Formula	Space group	Functional	Formation energy from the elements [eV per atom]
Ba2Pd6AuB	R-3m	r2SCAN	-0.55
Mn₂O₄B	P2₁/c, no. 14	r2SCAN+U	-2.31